Calculated properties

interstitially incorporated Ga in amorphous Al₃O₃N, q = 0, ensemble mean over amorphous models, lowest-energy site in each / DFT-r2SCAN (remark: this method missed its lab check; a learned potential made the glass; charge or spin leaves the guest in some cells) / shortest interatomic distance from Ga: 2.02 Å